Computed values

[PBEsol] ZrAl3 (space group #139), oxygen atoms inserted at random interstitial positions, D0_23 structure, 12.0 defects per 100 lattice sites: shortest distance from O to the nearest O = 2.58 Å, shortest distance from O to the nearest Zr = 2.15 Å, shortest distance from O to the nearest Al = 1.80 Å, shortest distance from Zr to the nearest Zr = 3.74 Å, shortest distance from Zr to the nearest Al = 2.75 Å, shortest distance from Al to the nearest Al = 2.60 Å
[r²SCAN+rVV10] CO2 adsorbed on hydroxylated monoclinic HfO2(-111), with 2.3 terminal OH, 2.3 bridging OH and 2.3 H2O per nm², associative (non-dissociative) adsorption at 0.76 nm⁻² (remark: not checked against measurements): adsorption energy (negative if bound) = -0.87 eV